| Formula | Case | Method | Remark | Ge-Cl distance at the transition state (a bond that the reaction forms) [Å] | Ge-H distance at the transition state (a bond that the reaction forms) [Å] | Scissile Cl–H bond length in the transition structure [Å] | TS bond distance of the Ge–Ge bond cleaved in the reaction [Å] |
|---|---|---|---|---|---|---|---|
| H/Ge(110) at a coverage of one H on every top-layer Ge atom | etch step (*Ge)(*GeH)GeCl2 + HCl(g) → (*GeH)GeCl3 + *GeH (HCl breaking the Ge-Ge back bond; once the site has reacted with 1 HCl), 1.36 nm² slab model | r2SCAN+rVV10 | the group breaks off before the etchant binds | 3.31 | 2.48 | 1.32 | 4.22 |